We ran PBEsol on rhombohedral GeSi<sub>3</sub> (R3m) ((0001) plane strained biaxially by +2.4%) (remark: doubtful) and found that its energy relative to the unstrained cell is 14.55 meV/atom.

We ran r2SCAN on orthorhombic As<sub>3</sub>B<sub>2</sub>Ga (Imm2) and found that its volume is 16.4 Å³/atom.